The point defect Ta_{Ti} in Ni3Sn-type Ti3In (substitution level 1/18) was studied in DFT-r2SCAN, where its substitution energy E_sub equals 0.3 eV. Within DFT-HSE06, the point defect Zn_{Cu} in Cu1 Mg1 Pd2 (No. 12) (substitution level 1/8) (remark: doubtful: it relaxed to a cell whose proportions differ from the given one's by over 8%) is found to have a substitution energy E_sub of -0.8 eV. Within r2SCAN+D3(BJ)-ATM, Hg substituting for Zn (site 1 of 2) in HfAu5Zn4 (P4/mmm) (1 in 16) is found to have a substitution energy E_sub of 0.8 eV. Within DFT-PBEsol, the point defect O_{F} (site 4 of 5) in F11 Na1 V1 Zr2 (No. 12) (substitution level 1/22) is found to have a substitution energy E_sub of 1.2 eV. Within DFT-r2SCAN, Ag substituting for Au in ZrAu (P4/mmm) (1 in 16) is found to have a substitution energy E_sub of 1.0 eV. The point defect Ga_{Sn} (next to 4 Si) in ordered Sn0.375Ge0.375Si0.25 (No. 25) (substitution level 1/12) was studied in DFT (LDA) (remark: doubtful: it includes the strain energy of another functional's geometry), where its substitution energy E_sub equals -0.1 eV. Within DFT-HSE06, the point defect In_{Zn} in C2 P1 Ta4 Zn1 (No. 187) (substitution level 1/4) (remark: doubtful: it includes the strain energy of another functional's geometry) is found to have a substitution energy E_sub of -0.2 eV. Within DFT-HSE06, Sb substituting for Ta in M'-YTaO4 (P2/c) (1 in 4) (remark: doubtful: it includes the strain energy of another functional's geometry) is found to have a substitution energy E_sub of 5.6 eV. The point defect Pb_{In} in Cl6 Cs2 In1 K1 (No. 225) (substitution level 1/4) was studied in r2SCAN+rVV10, where its substitution energy E_sub equals 2.2 eV. The point defect Co_{Pt} in Cr3Si-type Mo3Pt (substitution level 1/8) was studied in MACE-MPA-0 (machine-learned potential), where its substitution energy E_sub equals 0.8 eV. The point defect Cd_{Zn} (site 4 of 4) in ordered Hg0.5Zn0.5Se (No. 156) (substitution level 1/12) was studied in SCAN+rVV10 (remark: doubtful: it includes the strain energy of another functional's geometry), where its substitution energy E_sub equals 0.1 eV. The point defect Pb_{In} (site 3 of 6) in Al1 As4 In6 Sb3 (No. 8) (substitution level 1/18) was studied in MACE-MPA-0 (machine-learned potential), where its substitution energy E_sub equals 0.8 eV. Within DFT-r2SCAN, the point defect Sn_{In} (site 3 of 3) in ordered In0.875Ga0.125As (No. 119) (substitution level 1/14) (remark: doubtful: it includes the strain energy of another functional's geometry) is found to have a substitution energy E_sub of 1.1 eV. Within DFT-PBEsol, the point defect In_{Sn} in K2 O6 Sn1 Ta1 (No. 225) (substitution level 1/4) is found to have a substitution energy E_sub of 2.5 eV. The point defect Au_{Ni} (11-fold site) in Ni1 V1 (No. 62) (substitution level 1/16) was studied in MS0 (remark: doubtful: it includes the strain energy of another functional's geometry), where its substitution energy E_sub equals 0.6 eV. Within r2SCAN+SOC, the point defect Zn_{Cu} (next to 8 Al, 1 Cu and 5 Ir) in Al8 Cu3 Ir2 Ni3 (No. 99) (substitution level 1/6) (remark: doubtful: it includes the strain energy of another functional's geometry) is found to have a substitution energy E_sub of 0.6 eV. Within optB88-vdW, the point defect C_{B} in B2 Cu1 Rh5 Sc2 (No. 127) (substitution level 1/8) (remark: doubtful: it includes the strain energy of another functional's geometry) is found to have a substitution energy E_sub of 1.6 eV. The point defect Sb_{Se} in Cd7 S5 Se2 (No. 119) (substitution level 1/4) was studied in DFT-r2SCAN (remark: doubtful), where its substitution energy E_sub equals 2.4 eV. The point defect W_{Ta} (site 2 of 2) in Ba1 K2 O9 Ta3 (No. 164) (substitution level 1/6) was studied in PET-OMAD-S (machine-learned potential), where its substitution energy E_sub equals 2.8 eV. Within DFT-HSE06, the point defect Cd_{Bi} (site 3 of 4) in Bi4 O11 Ta2 (No. 2) (substitution level 1/8) is found to have a substitution energy E_sub of 1.1 eV. The point defect In_{B} in dinickel boride (No. 140) (substitution level 1/8) was studied in DFT (LDA) (remark: doubtful: it includes the strain energy of another functional's geometry), where its substitution energy E_sub equals 4.1 eV. Within r2SCAN+SOC, the point defect Ag_{Pd} in Al2 Pd1 Pt1 Zr2 (No. 187) (substitution level 1/6) (remark: doubtful) is found to have a substitution energy E_sub of 1.3 eV. Within DFT-HSE06, the point defect Re_{W} (site 3 of 3) in Al1 Ta6 W5 (No. 12) (substitution level 1/10) is found to have a substitution energy E_sub of -1.1 eV. Ta substituting for Nb in NbW6Mo (Cmmm) (1 in 4) was studied in vdW-DF2 (remark: doubtful: it includes the strain energy of another functional's geometry), where its substitution energy E_sub equals -0.1 eV.